Computed values

| compound | case | method | remark | result |
|---|---|---|---|---|
| a-InGaO (In:Ga = 1:1) | In atom (neighbours O at 2.08, 2.15, 2.19, 2.21, 2.24 and 2.39 Å; nearest metal In at 3.18 Å; 3.15 Å from the defect) at interstitial H (charge +1; as a hydroxyl; nearest metals Ga at 2.3 Å, Ga at 2.3 Å, Ga at 2.5 Å, Ga at 2.9 Å and In at 3.2 Å) | DFT-r2SCAN | such values missed their lab check, which had only other elements; a learned potential made the glass | ¹¹⁵In NQCC (C_Q) 269 MHz; η (EFG) 0.48 |
| gaseous Hf(OSiH2OSiH2OSiH2Cl)Cl3 | - | ωB97X-D3(BJ) | - | magnitude of the dipole moment 4.02 D |
| gaseous BH(AsH3)⁻ | rearranged, anion of: (arsine)hydridoboron | ωB97M-V//ωB97X-D3(BJ) | - | spin degeneracy of the electronic ground state 2 |
| *AlFI2 → *AlFI + *I on the Al/Ir-terminated IrAl(110) facet | - | rev-vdW-DF2 | this method missed its lab check | forward barrier Ea,fwd, referenced to the adsorbed reactant 0.03 eV; Ea,app (from the gas-phase reactant) -3.15 eV |